Simulation summary

| compound | space group | case | method | remark | result |
|---|---|---|---|---|---|
| orthorhombic Ca5Ga2Al | Fmmm, orthorhombic | Zn at the Ga position, 1/8 substitution | r2SCAN meta-GGA | - | D(E) averaged from about 0.4 eV below to about 0.4 eV above EF 0.755 states/eV per atom |
| rhombohedral Ti6Ni7 | R-3m, rhombohedral | neutral Ni vacancy (6-fold site), 52-atom simulation cell | r2SCAN meta-GGA | - | D(E) averaged from about 0.4 eV below to about 0.4 eV above EF 1.075 states/eV per atom |
| trigonal MgLaSn | P31m, trigonal | - | HSE06 hybrid DFT | - | D(E) averaged from about 0.4 eV below to about 0.4 eV above EF 0.666 states/eV per atom |
| monoclinic Sn3Ge13 | Cm, monoclinic | neutral Ge vacancy (site 6 of 13), 48-atom simulation cell | SG4 | - | D(E) averaged from about 0.4 eV below to about 0.4 eV above EF 0.175 states/eV per atom |
| NiAs-type ScTe | P63/mmc | In substituting for Sc, 1 in 18 | DFT (PBEsol) | - | D(E) averaged from about 0.4 eV below to about 0.4 eV above EF 0.753 states/eV per atom |
| cubic Hf6PtSn | Pm-3, cubic | Ir at the Pt position, 1/4 substitution | r2SCAN+SOC | - | D(E) averaged from about 0.4 eV below to about 0.4 eV above EF 0.923 states/eV per atom |
| orthorhombic BaSr2RhO5 | Immm, orthorhombic | In at the Rh position, 1/4 substitution | HSE06 hybrid DFT | - | D(E) averaged from about 0.4 eV below to about 0.4 eV above EF 0.060 states/eV per atom; spin polarisation of the electronic states near the Fermi level -97.27 %; total spin moment per cell 4 Bohr magnetons; highest spin magnetic moment among all atomic sites 1.096 Bohr magnetons |
| tetragonal Sr2IrCoSi2 | P-4m2, tetragonal | neutral antisite Ir on the Si sublattice, 24-atom simulation cell | HSE06 hybrid DFT | - | D(E) averaged from about 0.4 eV below to about 0.4 eV above EF 0.477 states/eV per atom |
| monoclinic Ta4W3Mo4 | C2/m, monoclinic | - | SG4 | - | D(E) averaged from about 0.4 eV below to about 0.4 eV above EF 0.552 states/eV per atom |
| orthorhombic Cu3BiSe4 | Pmn21, orthorhombic | Zn at the Cu position (site 1 of 2), 1/12 substitution | r2SCAN+rVV10 | - | D(E) averaged from about 0.4 eV below to about 0.4 eV above EF 0.584 states/eV per atom |
| tetragonal Ba2SrFeO6 | I4/m, tetragonal | N at the O position (site 1 of 2), 1/24 substitution | DFT (PBEsol) | - | D(E) averaged from about 0.4 eV below to about 0.4 eV above EF 0.531 states/eV per atom; spin polarisation of the electronic states near the Fermi level -37.12 %; total spin moment per cell 17 Bohr magnetons; highest spin magnetic moment among all atomic sites 2.250 Bohr magnetons |
| BaOsBiO6 | P312 | - | r2SCAN meta-GGA | - | D(E) averaged from about 0.4 eV below to about 0.4 eV above EF 0.295 states/eV per atom; spin polarisation of the electronic states near the Fermi level 87.62 %; highest spin magnetic moment among all atomic sites 0.620 Bohr magnetons |
| tetragonal CaYPd6 | P4/mmm, tetragonal | La at the Ca position, 1/4 substitution | HSE06 hybrid DFT | - | D(E) averaged from about 0.4 eV below to about 0.4 eV above EF 0.309 states/eV per atom |
| Hg2CuTi-type Mn2CoGe | - | Zn at the Co position, 1/8 substitution | DFT (PBEsol) | doubtful | D(E) averaged from about 0.4 eV below to about 0.4 eV above EF 0.791 states/eV per atom; spin polarisation of the electronic states near the Fermi level 59.61 %; total spin moment per cell 23 Bohr magnetons; highest spin magnetic moment among all atomic sites 2.641 Bohr magnetons |
| HfNbInC | P-3m1 | neutral Nb interstitial, 32-atom cell | rev-vdW-DF2 | - | D(E) averaged from about 0.4 eV below to about 0.4 eV above EF 0.431 states/eV per atom |
| Sr2Rh3AgSb4 | P-4m2 | - | DFT (PBEsol) | - | D(E) averaged from about 0.4 eV below to about 0.4 eV above EF 0.561 states/eV per atom |